crystal & space group & method & heat of formation [eV/atom] \\
\hline
Mg5 Se1 Te4 & I-4, no. 82 & DFT-PBEsol & -0.89 \\